Computed values

Q: What does HSE12s give for the (11-20) surface plane of CoAuO2 (space group R-3m) (thickness t = 10.0 Å)?
A: The max. atomic spin moment ms is 3.070 μB.

Task: estimate the BEEF-vdW result for a neutral missing In atom in InCu2Ce (space group Fm-3m) (calculated in a cell of 32 atoms).
Answer: max. atomic spin moment ms 0.695 μB

Q: What does TM give for Te replacing Cu in 3R β-CuCNS (space group R3m) (1 out of 8) (remark: doubtful: differences from other cells or methods may come from unequal k-meshes, smearings or other settings)?
A: The max. atomic spin moment ms is 0.400 μB.

Q: What does DFT (PBEsol) give for the (11-20) surface of RbEuS2 (space group R-3m) (6.2 Å film) (remark: doubtful: the result may have an error that comes from the set-up or the analysis)?
A: The max. atomic spin moment ms is 6.464 μB.